formula & case & method & remark & segregation energy at the most stable site, relative to an interstitial site in bulk Mo (negative = favorable segregation) [eV] \\
\hline
bcc Mo symmetric tilt Σ9 (221)/[1$\bar{1}$0] GB with C solute & area per solute atom of 0.89 nm² & RPBE & the same calculation in r2SCAN missed its lab check & -2.04 \\